DFT results

Formula	Case	Method	Remark	Energy of substitutional N above the most favourable N configuration there [eV]	ΔE(N_i) relative to the most stable N state there [eV]
N diffusion along the coincidence interface of Ir(111) with N-terminated wurtzite AlN(000-1)	matched at 4:3 surface cells, rotated by 30°, AlN strained by 1% and 1%	DFT-PBEsol	the same calculation in r2SCAN missed its lab check; an idealized interface	1.53	0.00
N diffusion along the coincidence interface of Rh(111) with N-terminated TiN(111)	matched at 16:13 surface cells, rotated by 13.9°, TiN strained by -0.4% and -0.4%	RPBE	the same calculation in r2SCAN missed its lab check; an idealized interface	0.00	0.21